the gas-phase oxygen transfer Rh(Me-amd)(CO)2 + N2O → RhO(Me-amd)(CO)2 + N2 (Me-amd: N,N'-dimethylacetamidinate) was studied in transition-state theory with Eckart tunneling on ωB97M-V//ωB97X-D3(BJ) (remark: this method missed its lab check on rates; part of the path wasn't followed, so the barrier may be higher; a far lower saddle may exist), where its log10 rate constant (cm3 molecule-1 s-1, 100 °C, high-P limit) equals -37.7, its log10 rate constant (cm3 molecule-1 s-1, 200 °C, high-P limit) equals -32.5, its log10 rate constant (cm3 molecule-1 s-1, 300 °C, high-P limit) equals -29.0 and its log10 rate constant (cm3 molecule-1 s-1, 400 °C, high-P limit) equals -26.6.
Within transition-state theory with Eckart tunneling on PBE0-D3(BJ)//ωB97X-D3(BJ), the gas-phase oxidative addition RhH(CO)3 + SiHCl3 → RhH2(SiCl3)(CO)3 (remark: the same calculation in ωB97M-V missed its lab check on rates; overstated, as the saddle lies below the reactants; may be far slower at low pressure) is found to have a log10 rate constant (cm3 molecule-1 s-1, 100 °C, high-P limit) of -13.3, a log10 rate constant (cm3 molecule-1 s-1, 200 °C, high-P limit) of -13.8, a log10 rate constant (cm3 molecule-1 s-1, 300 °C, high-P limit) of -14.1 and a log10 rate constant (cm3 molecule-1 s-1, 400 °C, high-P limit) of -14.3.